DFT results

DD-r2SCANH gives NaTaF6 (sodium hexafluorotantalate) [R-3m, no. 166] a calculated smallest valence-to-conduction band gap at the same k-point of 12.41 eV and a median ħω of optical transitions of 18.24 eV.

DFT-HSE06 predicts that PbGe7SeTe7 [Cm, no. 8] (uniaxial [100] strain of -3%) (remark: doubtful: the cell's symmetry or starting geometry may have kept it from a lower structure) has a calculated smallest valence-to-conduction band gap at the same k-point of 1.031 eV.

DFT-HSE06 predicts that Ag4TeO4S [P2_13, no. 198] (pressurized to 5 GPa) has a calculated smallest valence-to-conduction band gap at the same k-point of 2.106 eV.

MVS gives C8H16N2O8S2 [P-1, no. 2] (pressurized to 6 GPa) a calculated smallest valence-to-conduction band gap at the same k-point of 3.568 eV.

r2SCAN0 predicts that LaSc3O6 [R-3] has a calculated smallest valence-to-conduction band gap at the same k-point of 6.908 eV and a median ħω of optical transitions of 10.84 eV.

RS-DDH gives KRb5Ag2Br4 [C2/m, no. 12] (uniaxial [100] strain of -2.25%) a calculated smallest valence-to-conduction band gap at the same k-point of 3.276 eV.

r2SCAN+D3(BJ) gives C8H10N2O3 [Cc, no. 9] (pressurized to 4 GPa) a calculated smallest valence-to-conduction band gap at the same k-point of 2.550 eV.

DFT (LDA) gives Sr2GeS4 [P2_1/m, no. 11] a calculated smallest valence-to-conduction band gap at the same k-point of 2.259 eV.